When an ordered monolayer of the thiol C18H38S (R-SH → RS* + H*, R = octadecyl, H* on a surface anion) on unfunctionalized AlN(10-10) (3.24 molecules per nm², 1 per cell) is calculated with rev-vdW-DF2 (remark: this kind of calculation missed its lab check), the monolayer thickness (from the uncoated surface's top atom to the molecules', not counting H) is 16.0 Å.
We ran PBEsol on wurtzite AlN doped with 41.7% Er on the cation sites (stress-free, one quasi-random Al28Er20N48 cell) and found that its static permittivity perpendicular to c (at fixed strain) is 10.77 and its static permittivity along c (at fixed strain) is 13.98.
We ran LAK on r2SCAN geometries on an O atom (bonded to 1 In and 2 Ga; 2.59 Å from the defect) at interstitial H (charge -1; as H on metal; nearest metals In at 1.7 Å, Ga at 2.7 Å, Zn at 3.0 Å, Zn at 3.3 Å and Ga at 3.5 Å) in InGaZnO4 (amorphous, low density, 5.24 g/cm³) (remark: such values missed their lab check; a learned potential made the glass; usually not the lowest form at this charge) and found that its quadrupole coupling C_Q of ¹⁷O is 5.75 MHz.
We ran PBEsol on r2SCAN geometries on the recoil ejection of O from the surface of initially bare TiN(100), then modified (N replaced by O: 2.8 per nm²) (kick along the outward normal to the O atom, which has 5 O-Ti bonds to the surface and lies 0.14 Å below the highest atom, 0.71 nm² cell at 0 K) (remark: not checked against measurements) and found that its frozen-atom removal energy (to take neutral O far away with every atom frozen) is 8.43 eV.
When rutile TiO2 with 2 Ga_Ti and 2 Li_i per 8-f.u. cell (lowest arrangement found, stress-free, space group C2, the ideal rutile cell's axes a ≤ b, single domain at 0 K and fixed strain) is calculated with r2SCAN+rVV10 with PBEsol's Born charges and ε∞ (remark: this method missed its lab check; functionals give different forms of the rutile cell; undoped rutile TiO2 comes out much too soft), the permittivity between fields of ±1 MV/cm (along c) is 51.3, the polarization induced by 1 MV/cm (along c, in the stiffer sense) is 4.40 μC/cm², the energy density stored at 1 MV/cm (along c, in the stiffer sense) is 2.18 J/cm³, the polarization induced by 1 MV/cm (along c, in the softer sense) is 4.50 μC/cm² and the energy density stored at 1 MV/cm (along c, in the softer sense) is 2.27 J/cm³.
When platinum substituting for a single rhodium atom 0.8 Å beneath the silicon-terminated (011) surface of RhSi in the MnP structure (axes b < a < c) is calculated with rev-vdW-DF2 (remark: this method missed its lab check on pure metals), the substitution energy (Pt taken from solid Pt, Rh returned to solid Rh) is -0.10 eV and the segregation energy (from the like site 3.3 Å deep, negative if this site is favored) is -0.22 eV.
When an O atom (bonded to 3 In and 1 Ga at 2.08 to 2.25 Å) in amorphous oxide with a metal composition of In:Ga:Zn = 2:1:2 (defect-free, quenched sample 2) is calculated with HSE06 on r2SCAN geometries (remark: such values missed their lab check; a learned potential made the glass), the quadrupole coupling C_Q of ¹⁷O is 2.70 MHz.
We ran ωB97M-V/C-PCM//B3LYP-D4 on the transformation of Si(OH)(NH2)2(OSiH3) + H3PO4 into Si(OH)(NH2)2(OP(O)(OH)2) + SiH3(OH) with H2O as the solvent (undissociated molecules at 1 mol/L in pure water, no explicit solvent) (remark: checked against only a few measurements) and found that its Gibbs energy of reaction at 25 °C is -6.4 kJ/mol.